garnet-type Ca3Ga2Ge3O12: calculated and measured properties

### Debye temperature
| source | value | notes |
|---|---|---|
| DFT (r2SCAN) | 602 K | calculated |
| expt. | 565 K | garnet, single crystal, from elastic constants, from measured elastic constants, Brillouin scattering |

### Bulk modulus
| source | value | notes |
|---|---|---|
| DFT (r2SCAN) | 148 GPa | calculated |
| DFT-PBEsol | 140 GPa | calculated |
| expt. | 165 GPa | garnet, single crystal, from measured elastic constants, Brillouin scattering |

### Shear modulus
| source | value | notes |
|---|---|---|
| DFT (r2SCAN) | 81 GPa | calculated |
| DFT-PBEsol | 75 GPa | calculated |
| expt. | 71 GPa | garnet, single crystal, average from measured elastic constants, Brillouin scattering |